DFT results

V3Ge [P4/mmm] by r2SCAN => bare plasma frequency ωpl 3.22 eV, vF,rms 2.29 ×10⁵ m/s, figure of merit ρ0λ 12.6 ×10⁻¹⁶ Ω m², lowest plasma frequency ωp 3.20 eV, largest principal plasma frequency 3.26 eV, ρ × λ (best axis) 12.6 ×10⁻¹⁶ Ω m²
AgK2Se6U2 [C2/m] by r²SCAN+rVV10 => depth of the opposite-spin VBM below the overall VBM 0.70 eV, energy of the other spin channel's band edge above the conduction band minimum 1.06 eV
La6InSi2 [Immm] by r2SCAN => elastic tensor component C44 27.1 GPa, elastic tensor component C55 18.3 GPa, elastic tensor component C66 20.6 GPa
CaI4Pb [C2/m] by r²SCAN+rVV10 shifted to the HSE06 gap => 589 nm refractive index along an indicatrix axis inclined at 15° to a 2.29, n (E ∥ b, λ = 589 nm) 2.36, RI at 589 nm (14° from the c axis) 2.37
BaIrSr3 [Cmcm] by r²SCAN+rVV10 => imaginary dielectric function ε2 (interband only) at 0.5 eV 31, imaginary dielectric function ε2 (interband only) at 0.75 eV 28, imaginary dielectric function ε2 (interband only) at 1 eV 22, imaginary dielectric function ε2 (interband only) at 1.25 eV 19, imaginary dielectric function ε2 (interband only) at 1.5 eV 12, imaginary dielectric function ε2 (interband only) at 2 eV 9.1
Ag8As [I4/mmm] by r2SCAN => partial DOS of Ag 4d states at EF per eV and Ag atom 0.046, partial DOS of As 4s states at EF per eV and As atom 0.030, partial DOS of As 4p states at EF per eV and As atom 0.74
As4CrLa2Pd3 [P-4m2] by r2SCAN (remark: metallic, and in good metals electrons carry most of the heat) => ratio of bulk to shear moduli (K/G) 3.03, longitudinal elastic wave velocity (vl) 4.41 km/s, shear-wave speed cs 2.11 km/s, mean sound speed 2.38 km/s, θ_Debye 261 K, glass limit of κ_lat 0.66 W m-1 K-1
Al2PtZr6 [P-62m] by r2SCAN => B0 114 GPa